DFT results

At the MACE-MPA-0 (machine-learned potential) level, ScLu2TaO7 (space group Cmcm) shows a bulk modulus B$_0$ of 176 GPa.
According to HSE06, GeSiC (space group I-4m2) (+1.5% isotropic strain within the (001) plane) (remark: doubtful) has a calculated lowest direct bandgap of 0.609 eV.
At the PBEsol+DMFT level, Au$_3$V (space group P6$_3$/mmc) (remark: not the ground state) shows a largest long-lived d-shell local moment in the paramagnetic state of 3.128 Bohr magnetons and a maximum equal-time d-shell moment of 3.336 Bohr magnetons.
At the PBEsol level, Ni$_4$TiZrHfAs$_3$P (space group Pm) (-2% isotropic strain within the (001) plane) (remark: doubtful: the average over energy may be far from the value at the Fermi level itself, and can even change the other way) shows an electronic density of states near the Fermi level (within about 0.4 eV) of 0.402 states/eV per atom.
At the r2SCAN level, Cd$_4$PdCa$_5$ (space group P4/mmm) (remark: doubtful: the k-mesh, or the interpolation on it, may be too coarse) shows an electronic density of states near the Fermi level (within about 0.2 eV) of 0.645 states/eV per atom.
In the lab, unstrained MgGeO3 (ilmenite, R-3) shows a density of 4.97 g/cm³. According to HSE06+D3, magnesium metagermanate (space group P2$_1$/m) (-1.5% [010] uniaxial strain) has a lattice parameter a of 5.532 Å, a b of 2.930 Å, a lattice constant c of 7.473 Å, a density of 4.008 g/cm3, an average distance from each atom to its closest neighbor of 1.781 Å and a shortest Ge–X distance (X in the first shell) of 1.715 Å.
At the DD-r2SCANH level, LuAlH6 (space group R-3m) (at 2 GPa) shows a calculated lowest direct bandgap of 4.071 eV.
According to r2SCAN, InSc$_2$S (space group R3m) (applied [0001]–[1-100] shear of +2.25%) has an electronic density of states near the Fermi level (within about 0.2 eV) of 0.513 states/eV per atom, a mean magnitude of the group velocity on the Fermi surface of 3.801 10⁵ m/s, a strain energy per atom of 1.799 meV/atom and a shear stress of 1.227 GPa.
According to LDA, TiRuNi3Al3 (space group Amm2) has an electronic density of states near the Fermi level (within about 0.2 eV) of 0.618 states/eV per atom.
According to PBEsol, Ni$_5$Ti (space group F-43m) has an enthalpy of formation of -0.24 eV per atom.
According to MACE-MPA-0+D3(BJ) (machine-learned potential), 1T-hafnium diselenide has an average volume per atom of 23.9 Å^3/atom.
At the GW (G₀W₀@PBE) level, ScAuO$_2$ (space group R-3m) (at the lattice parameters of AgScO$_2$) shows a calculated band gap E$_g$ of 2.85 eV.
According to PBEsol, CoCu5 (space group P2/m) has a density of 9.359 g/cm3, an average distance from each atom to its closest neighbor of 2.472 Å, a lattice parameter a of 4.377 Å, a b of 2.472 Å, a lattice constant c of 6.177 Å and a conventional-cell β of 90.33 deg.
At the PBEsol level, Sn$_6$NiPd (space group P-1) shows an enthalpy of formation of -0.17 eV per atom.
At the PBEsol level, Ga$_6$C$_3$N$_2$ (space group R-3m) shows an electronic density of states near the Fermi level (within about 0.4 eV) of 0.068 states/eV per atom, a shear modulus (VRH average) of 92.83 GPa, a modulus of elasticity (Hill average) of 232.0 GPa, a single-crystal elastic constant C11 of 300.8 GPa, a single-crystal elastic constant C12 of 117.1 GPa and a single-crystal elastic constant C13 of 64.89 GPa.
According to PBEsol, SnMgLi$_2$S$_4$ (space group I-4) (at the lattice parameters of Li$_2$MgGeS$_4$) has a calculated lowest direct bandgap of 2.484 eV.
According to PBEsol, Tl$_3$SeO$_3$F$_3$ (space group R3m) (remark: doubtful: two programs disagree under PBEsol) has a median of the energy distribution of optical transitions of 5.494 eV.
According to r2SCAN, V$_2$WC (space group Cmcm) (+2% [100] uniaxial strain) has a maximum first-shell V–neighbour separation r$_{max}$ of 2.405 Å and a mean lateral strain ε$_{lat}$ of -0.623 %.
At the MACE-MPA-0 (machine-learned potential) level, HfSi$_2$O$_6$ (space group C222) (P = 10 GPa) shows an average volume per atom of 15.5 Å^3/atom.
According to r2SCAN, ZnHgMgSe$_3$ (space group P6$_3$mc) (P = 6 GPa) has an average volume per atom of 23.9 Å^3/atom.
At the MACE-MPA-0 (machine-learned potential) level, Ag$_8$Ta (space group I4/mmm) shows an average volume per atom of 18.1 Å^3/atom.
According to PBEsol, Ni$_5$Co$_3$ (space group P4/mmm) (at the lattice parameters of Co$_3$Cu$_5$) has a magnetization M of 1.05 Bohr magnetons per atom.
At the MACE-MPA-0 (machine-learned potential) level, GaMn$_2$Ti (space group P4/mmm) shows a bulk modulus B$_0$ of 120 GPa.
According to GAM, CdTl$_2$MgF$_6$ (space group P4/mmm) has a calculated band gap E$_g$ of 3.84 eV.